At the r²SCAN level, Al3CuAs2Se2 (P-4m2) (remark: doubtful) shows an effective mass of electrons of 0.44 mₑ.
According to HISS, Cd4Hg2S3Se3 (Cm) has a harmonic average of the effective mass of holes over crystal directions of 0.334 mₑ.
At the r²SCAN+SOC level, V3MoSi2 (Fmm2) shows an average DOS within approximately ±0.2 eV of the Fermi level of 0.973 states/eV per atom.
At the PET-OMat-S (machine-learned potential) level, Sn2CdPbTe4 (P2/m) (remark: without LO-TO splitting) shows a maximum zone-center phonon frequency (no LO-TO splitting) of 110 cm^-1.
According to AM05, BiNi4Mn4Sb3 (P-43m) has an average DOS within approximately ±0.4 eV of the Fermi level of 0.289 states/eV per atom and a maximum local spin moment of 3.638 μ_B.
According to GGA-PBEsol, AuAgSr2O4 (C2/m) has a bulk modulus B0 of 90 GPa.
According to GGA-PBEsol, Si2Sn (P4/nmm) has an average DOS within approximately ±0.2 eV of the Fermi level of 0.319 states/eV per atom, a Drude plasma energy ħω_p averaged over directions of 6.457 eV, a Drude ħω_p (ab-plane component) of 7.886 eV, a c-axis Drude plasma frequency of 0.836 eV, a ⟨ρλ⟩ (orientational average) of 14.05 10⁻¹⁶ Ω m² and a product of resistivity and electron mean free path in the ab plane of 9.451 10⁻¹⁶ Ω m².
According to r²SCAN, ScYS2 (Cm) has a calculated band gap of 0.0 eV.
According to r²SCAN, Nb2Mo2CN3 (Pmm2) has an electron-phonon resistivity at 300 K of 17 uOhm cm.
According to r²SCAN, Hg4Cd2SOTe4 (C2) has an atomic volume of 30 A^3/atom.
According to HSE, VTi2GeSi5 (C2) has an average DOS within approximately ±0.2 eV of the Fermi level of 0.259 states/eV per atom.
According to CAM-B3LYP, In2AuSbTe2 (I-4m2) has a calculated band gap of 2.1 eV.
At the SOGGA level, ZrTiZn10 (C2/m) shows a calculated band gap of 0.0 eV.
According to TPSS, Pb5C4Ge (I-4m2) (+0.5% biaxial strain in the (001) plane) has an average DOS within approximately ±0.2 eV of the Fermi level of 0.136 states/eV per atom.
At the DD-r²SCANH level, ScIn2AlO6 (C2/m) shows a calculated band gap of 3.9 eV.
At the GGA-PBEsol level, fluorite-type CoSi2 (Fm-3m) (under biaxial strain of +2% in the (111) plane, other dimensions fixed) shows an average DOS within approximately ±0.2 eV of the Fermi level of 0.362 states/eV per atom, a mean Fermi speed of 7.174 10⁵ m/s, a Drude plasma energy ħω_p averaged over directions of 6.270 eV, a Drude ħω_p (ab-plane component) of 6.243 eV, a c-axis Drude plasma frequency of 6.323 eV and a ⟨ρλ⟩ (orientational average) of 9.478 10⁻¹⁶ Ω m². As measured, unstrained CoSi2 (Fm-3m) has a plasma energy of 5.8 eV (optical).